{"formula": "reaction Ru(cymene)(chd)(g) + 32 O3(g) → Ru(s) + 16 CO2(g) + 11 H2(g) + 32 O2(g)", "case": "chd: 1,3-cyclohexadiene, cymene: p-cymene", "xc": "RPBE//rev-vdW-DF2", "remark": "this method missed its lab check, putting depositions too far uphill", "reaction energy without zero-point or thermal corrections [eV]": -108.95, "reaction free energy at 200 °C with each gas at 1 bar [eV]": -127.34, "reaction free energy at 300 °C with each gas at 1 bar [eV]": -130.87, "reaction free energy at 400 °C with each gas at 1 bar [eV]": -134.36}
{"formula": "reaction Ir(C2H4)2Cp(g) + 1/2 H2(g) → Ir(s) + CpH(g) + 2 C2H4(g)", "xc": "optB88-vdW//rev-vdW-DF2", "remark": "this method missed its lab check, putting depositions too far uphill", "reaction energy without zero-point or thermal corrections [eV]": -0.15, "reaction free energy at 200 °C with each gas at 1 bar [eV]": -1.41, "reaction free energy at 300 °C with each gas at 1 bar [eV]": -1.66, "reaction free energy at 400 °C with each gas at 1 bar [eV]": -1.91}